Compound, Space group, Theory, Result
KNaCdSnS₄, "I4̄, no. 82", r2SCAN+SOC, energy separation of the spin-split valence bands 0.00 meV; CB spin splitting 0.00 meV
Tl₅Br₂Cl₃, "C2/m, no. 12", r2SCAN+SOC, energy separation of the spin-split valence bands 0.00 meV; valence-band spin-splitting coefficient α 0.00 eV Å; CB spin splitting 0.00 meV; spin-splitting parameter α of the conduction band 0.00 eV Å
Cs3RbCd2Sn2, Pm, r2SCAN+SOC, energy separation of the spin-split valence bands 3 meV; valence-band spin-splitting coefficient α 0.08 eV Å; CB spin splitting 0.00 meV; spin-splitting parameter α of the conduction band 0.08 eV Å
FeSbSe, P21/c, r2SCAN+SOC, energy separation of the spin-split valence bands 0.00 meV; valence-band spin-splitting coefficient α 0.00 eV Å; CB spin splitting 0.00 meV; spin-splitting parameter α of the conduction band 0.00 eV Å
C₈H₁₄N₄O₄, "P1̄, no. 2", r2SCAN+SOC, energy separation of the spin-split valence bands 0.00 meV; valence-band spin-splitting coefficient α 0.00 eV Å; CB spin splitting 0.00 meV; spin-splitting parameter α of the conduction band 0.00 eV Å
K₂LiLuAs₂, "Ibam, no. 72", r2SCAN+SOC, energy separation of the spin-split valence bands 0.00 meV; valence-band spin-splitting coefficient α 0.00 eV Å; CB spin splitting 0.00 meV; spin-splitting parameter α of the conduction band 0.00 eV Å
HfZrO4, P-4m2, r2SCAN+SOC, energy separation of the spin-split valence bands 15 meV; CB spin splitting 0.00 meV
KTlAg2I4, I222, r2SCAN+SOC, energy separation of the spin-split valence bands 10 meV; valence-band spin-splitting coefficient α 0.30 eV Å; CB spin splitting 15 meV; spin-splitting parameter α of the conduction band 0.09 eV Å
PtCr₂O₈, "C2/m, no. 12", r2SCAN+SOC, energy separation of the spin-split valence bands 0.00 meV; valence-band spin-splitting coefficient α 0.00 eV Å; CB spin splitting 0.00 meV; spin-splitting parameter α of the conduction band 0.00 eV Å
TlGeICl₂, "Cm, no. 8", r2SCAN+SOC, energy separation of the spin-split valence bands 6 meV; valence-band spin-splitting coefficient α 0.60 eV Å; CB spin splitting 28 meV; spin-splitting parameter α of the conduction band 0.58 eV Å
Ag₃TaO₄, "C2/c, no. 15", r2SCAN+SOC, energy separation of the spin-split valence bands 0.00 meV; valence-band spin-splitting coefficient α 0.00 eV Å; CB spin splitting 0.00 meV; spin-splitting parameter α of the conduction band 0.00 eV Å
C₄H₆O₂S₂, "P1̄, no. 2", r2SCAN+SOC, energy separation of the spin-split valence bands 0.00 meV; valence-band spin-splitting coefficient α 0.00 eV Å; CB spin splitting 0.00 meV; spin-splitting parameter α of the conduction band 0.00 eV Å
MgSbS2Cl, C2/m, r2SCAN+SOC, energy separation of the spin-split valence bands 0.00 meV; valence-band spin-splitting coefficient α 0.00 eV Å; CB spin splitting 0.00 meV; spin-splitting parameter α of the conduction band 0.00 eV Å
SrCuScSeS₂, "Cmcm, no. 63", r2SCAN+SOC, energy separation of the spin-split valence bands 0.00 meV; valence-band spin-splitting coefficient α 0.00 eV Å; CB spin splitting 0.00 meV; spin-splitting parameter α of the conduction band 0.00 eV Å
RbAu₃Se₂, "P3̄m1, no. 164", r2SCAN+SOC, energy separation of the spin-split valence bands 0.00 meV; valence-band spin-splitting coefficient α 0.00 eV Å; CB spin splitting 0.00 meV; spin-splitting parameter α of the conduction band 0.00 eV Å
C₁₁H₁₇Br₂InN₄OS, "P1̄, no. 2", r2SCAN+SOC, energy separation of the spin-split valence bands 0.00 meV; valence-band spin-splitting coefficient α 0.00 eV Å; CB spin splitting 0.00 meV; spin-splitting parameter α of the conduction band 0.00 eV Å
Nb3SeI3Cl4, P3m1, r2SCAN+SOC, energy separation of the spin-split valence bands 12 meV; valence-band spin-splitting coefficient α 0.08 eV Å; CB spin splitting 3 meV; spin-splitting parameter α of the conduction band 0.07 eV Å
Cs2Tl2SnBr6, C2/m, r2SCAN+SOC, energy separation of the spin-split valence bands 0.00 meV; valence-band spin-splitting coefficient α 0.00 eV Å; CB spin splitting 0.00 meV; spin-splitting parameter α of the conduction band 0.00 eV Å
C11H11NO3, P-1, r2SCAN+SOC, energy separation of the spin-split valence bands 0.00 meV; valence-band spin-splitting coefficient α 0.00 eV Å; CB spin splitting 0.00 meV; spin-splitting parameter α of the conduction band 0.00 eV Å
Rb₂GeOSe₂, "P1̄, no. 2", r2SCAN+SOC, energy separation of the spin-split valence bands 0.00 meV; valence-band spin-splitting coefficient α 0.00 eV Å; CB spin splitting 0.00 meV; spin-splitting parameter α of the conduction band 0.00 eV Å
KPdPS4, P42/mnm, r2SCAN+SOC, energy separation of the spin-split valence bands 0.00 meV; valence-band spin-splitting coefficient α 0.00 eV Å; CB spin splitting 0.00 meV; spin-splitting parameter α of the conduction band 0.00 eV Å
NaLiBrCl, P63mc, r2SCAN+SOC, energy separation of the spin-split valence bands 0.00 meV; CB spin splitting 0.00 meV
HgC10N2H8Br2, Cmmm, r2SCAN+SOC, energy separation of the spin-split valence bands 0.00 meV; valence-band spin-splitting coefficient α 0.00 eV Å; CB spin splitting 0.00 meV; spin-splitting parameter α of the conduction band 0.00 eV Å
C12H19N3O2, P-1, r2SCAN+SOC, energy separation of the spin-split valence bands 0.00 meV; valence-band spin-splitting coefficient α 0.00 eV Å; CB spin splitting 0.00 meV; spin-splitting parameter α of the conduction band 0.00 eV Å
AgBr₂Cl₅, "P1, no. 1", r2SCAN+SOC, energy separation of the spin-split valence bands 43 meV; CB spin splitting 18 meV; spin-splitting parameter α of the conduction band 0.12 eV Å
Ta₂Pd₃Se₈, "Pbam, no. 55", r2SCAN+SOC, energy separation of the spin-split valence bands 0.00 meV; valence-band spin-splitting coefficient α 0.00 eV Å; CB spin splitting 0.00 meV; spin-splitting parameter α of the conduction band 0.00 eV Å
C₆H₁₀O₃, "P3₂, no. 145", r2SCAN+SOC, energy separation of the spin-split valence bands 0.00 meV; CB spin splitting 0.00 meV
Tl₂GeSe₃, "P1̄, no. 2", r2SCAN+SOC, energy separation of the spin-split valence bands 0.00 meV; valence-band spin-splitting coefficient α 0.00 eV Å; CB spin splitting 0.00 meV; spin-splitting parameter α of the conduction band 0.00 eV Å
RbK₂P, "Fm3̄m, no. 225", r2SCAN+SOC, energy separation of the spin-split valence bands 0.00 meV; valence-band spin-splitting coefficient α 0.00 eV Å; CB spin splitting 0.00 meV; spin-splitting parameter α of the conduction band 0.00 eV Å
C22H14, P21, r2SCAN+SOC, energy separation of the spin-split valence bands 0.00 meV; CB spin splitting 0.00 meV
Ba₂CoPaO₆, "Fm3̄m, no. 225", r2SCAN+SOC, energy separation of the spin-split valence bands 0.00 meV; valence-band spin-splitting coefficient α 0.00 eV Å; CB spin splitting 0.00 meV; spin-splitting parameter α of the conduction band 0.00 eV Å
K₈O₃Br₂, "C2/m, no. 12", r2SCAN+SOC, energy separation of the spin-split valence bands 0.00 meV; valence-band spin-splitting coefficient α 0.00 eV Å; CB spin splitting 0.00 meV; spin-splitting parameter α of the conduction band 0.00 eV Å